O2 on clean IrO2(110), coverage 0.83 per nm², intact / RPBE (remark: the thin slab distorts) / shortest O-Ir bond length between adsorbate and surface 2.01 angstrom
CF3CO adsorbed on the Ir(111) surface precovered with 2.9 × 10^14 I atoms/cm², 1.03 nm² cell / rev-vdW-DF2 / minimum adsorbate–surface O–Ir distance 2.07 angstrom / minimum adsorbate–surface C–Ir distance 2.12 angstrom / internal O-C bond length of the adsorbate 1.33 angstrom / adsorbate C–C bond length 1.54 angstrom / internal C-F bond length of the adsorbate 1.36 angstrom